DFT results

formula & symmetry & method & result \\
\hline
TiCu3In4 & P4/mmm & DFT-PBEsol & elastic stiffness constant C33 119.4 GPa; elastic stiffness constant C44 29.20 GPa; Poisson's ratio (Voigt–Reuss–Hill average) 0.357; v_L (polycrystal) 4.097 km/s; transverse sound velocity v_t of the polycrystalline aggregate 1.930 km/s; elastic Debye temperature θ_D 251.3 K \\
YPd5Ge & P4/mmm & DFT-PBEsol & elastic stiffness constant C33 236.7 GPa; elastic stiffness constant C44 63.30 GPa; Poisson's ratio (Voigt–Reuss–Hill average) 0.326; v_L (polycrystal) 4.867 km/s; transverse sound velocity v_t of the polycrystalline aggregate 2.474 km/s; elastic Debye temperature θ_D 324.9 K \\
TaVPd2Si4 & P4/mmm & DFT-PBEsol & elastic stiffness constant C33 231.4 GPa; elastic stiffness constant C44 48.86 GPa; Poisson's ratio (Voigt–Reuss–Hill average) 0.422 \\
TlIrTe2 & P-3m1 & HISS & elastic stiffness constant C33 74.35 GPa; elastic stiffness constant C44 23.20 GPa; Poisson's ratio (Voigt–Reuss–Hill average) 0.289; v_L (polycrystal) 3.154 km/s; transverse sound velocity v_t of the polycrystalline aggregate 1.718 km/s; elastic Debye temperature θ_D 189.1 K \\
ordered ZrS0.5SeTe0.5 & P3m1 & HSE06+D3(BJ) & elastic stiffness constant C33 60.97 GPa; elastic stiffness constant C44 19.19 GPa; Poisson's ratio (Voigt–Reuss–Hill average) 0.213 \\
MgBeSe2 & I-42d & SG4 & elastic stiffness constant C33 69.95 GPa; elastic stiffness constant C44 37.89 GPa; Poisson's ratio (Voigt–Reuss–Hill average) 0.316; v_L (polycrystal) 5.044 km/s; transverse sound velocity v_t of the polycrystalline aggregate 2.615 km/s; elastic Debye temperature θ_D 316.3 K \\
Ti2ZrNi4Sb4 & I-42m & DFT-PBEsol & elastic stiffness constant C33 200.8 GPa; elastic stiffness constant C44 63.94 GPa; frequency of the highest optical mode at Γ in the computed cell 278.4 cm-1; Poisson's ratio (Voigt–Reuss–Hill average) 0.276; v_L (polycrystal) 5.369 km/s; transverse sound velocity v_t of the polycrystalline aggregate 2.988 km/s \\
SrTaO3 & P4/mbm & N12 & elastic stiffness constant C33 412.3 GPa; elastic stiffness constant C44 61.88 GPa; Poisson's ratio (Voigt–Reuss–Hill average) 0.298; v_L (polycrystal) 6.072 km/s; transverse sound velocity v_t of the polycrystalline aggregate 3.256 km/s; elastic Debye temperature θ_D 462.7 K \\